Calculated properties

With MACE-MPA-0 (machine-learned potential), we obtain for ordered In0.75Ga0.25Sb (#160) a lowest q = 0 optical phonon frequency ν_opt (minus sign if imaginary) of 29.41 cm⁻¹.
Calculations on SnZnCs6Se6 (#8) with PET-OMat-S+D3(BJ) (machine-learned potential) yield a lowest q = 0 optical phonon frequency ν_opt (minus sign if imaginary) of 26.82 cm⁻¹.
With PET-OMat-S (machine-learned potential), we obtain for Ni2RuTiSi8 (#65) a lowest q = 0 optical phonon frequency ν_opt (minus sign if imaginary) of -46.85 cm⁻¹.
Calculations on PtCo3GeSi3 (#146) with PET-OMat-S (machine-learned potential) yield a lowest q = 0 optical phonon frequency ν_opt (minus sign if imaginary) of 90.71 cm⁻¹.
With PBE+D3(BJ), we obtain for ordered Zr0.5Ti0.5S2 (#164) (+3% biaxial strain in the (0001) plane) a lowest q = 0 optical phonon frequency ν_opt (minus sign if imaginary) of 12.20 cm⁻¹.
With r²SCAN, we obtain for PbSnS2 (#123) a lowest q = 0 optical phonon frequency ν_opt (minus sign if imaginary) of -125.9 cm⁻¹.
Calculations on rock-salt SnSb (Fm-3m) (-0.5% uniaxial strain along [001]) with r²SCAN yield a lowest q = 0 optical phonon frequency ν_opt (minus sign if imaginary) of 66.63 cm⁻¹.
Calculations on Cd3Y (#225) (at 2 GPa) with optB88-vdW yield a lowest q = 0 optical phonon frequency ν_opt (minus sign if imaginary) of 103.3 cm⁻¹.
With LDA, we obtain for ScBAs2 (P3m1) a lowest q = 0 optical phonon frequency ν_opt (minus sign if imaginary) of -97.24 cm⁻¹.
With PET-MAD-S 1.6 (machine-learned potential), we obtain for MgNaP (#186) a lowest q = 0 optical phonon frequency ν_opt (minus sign if imaginary) of 67.35 cm⁻¹.
With SevenNet-l3i5 (machine-learned potential), we obtain for Pb2OF5 (#12) a lowest q = 0 optical phonon frequency ν_opt (minus sign if imaginary) of 38.01 cm⁻¹.
Calculations on ordered Mg0.25Zn0.75Se (#221) with SevenNet-0 (machine-learned potential) yield a lowest q = 0 optical phonon frequency ν_opt (minus sign if imaginary) of 25.78 cm⁻¹.
With GGA-PBEsol, we obtain for Al2InPAs2 (#119) (at 1 GPa) a lowest q = 0 optical phonon frequency ν_opt (minus sign if imaginary) of 60.62 cm⁻¹.
With GGA-PBEsol, we obtain for Ca2ZnN2 (I4/mmm) (+0.8% biaxial strain in the (001) plane) a lowest q = 0 optical phonon frequency ν_opt (minus sign if imaginary) of 158.6 cm⁻¹.
With PET-OMat-S (machine-learned potential), we obtain for NiVGeSi (#31) a lowest q = 0 optical phonon frequency ν_opt (minus sign if imaginary) of 93.52 cm⁻¹.
With Stillinger-Weber (force field), we obtain for Zn2HgS2Te (P3m1) a lowest q = 0 optical phonon frequency ν_opt (minus sign if imaginary) of 50.36 cm⁻¹.
Calculations on In3BP4 (#215) with PBE+D3 yield a lowest q = 0 optical phonon frequency ν_opt (minus sign if imaginary) of 68.57 cm⁻¹.
With MACE-MPA-0 (machine-learned potential), we obtain for WZrO5 (#107) a lowest q = 0 optical phonon frequency ν_opt (minus sign if imaginary) of -147.4 cm⁻¹.
With PET-OMAD-S+D3(BJ) (machine-learned potential), we obtain for CaMg2Cl6 (#12) a lowest q = 0 optical phonon frequency ν_opt (minus sign if imaginary) of 54.80 cm⁻¹.
With r²SCAN, we obtain for YbSi (#63) (+1.6% uniaxial strain along [100]) a lowest q = 0 optical phonon frequency ν_opt (minus sign if imaginary) of 83.08 cm⁻¹.
Calculations on LaAlSi (I41md) with PBE+D3 yield a lowest q = 0 optical phonon frequency ν_opt (minus sign if imaginary) of 107.9 cm⁻¹.
With GGA-PBE, we obtain for InGa3As2Sb2 (P3m1) (+0.8% biaxial strain in the (0001) plane) a lowest q = 0 optical phonon frequency ν_opt (minus sign if imaginary) of 31.18 cm⁻¹.
Calculations on Al2In2SbAs3 (#6) with PET-OMat-S (machine-learned potential) yield a lowest q = 0 optical phonon frequency ν_opt (minus sign if imaginary) of 51.17 cm⁻¹.
Calculations on TiZrBa2O6 (#107) (on the lattice of Pb2ZrTiO6) with LDA yield a lowest q = 0 optical phonon frequency ν_opt (minus sign if imaginary) of 67.67 cm⁻¹, a mean clamped-ion dielectric constant of 5.661, a direction-averaged n(0) of 2.379 and a birefringence Δn (n_e − n_o) of -0.023.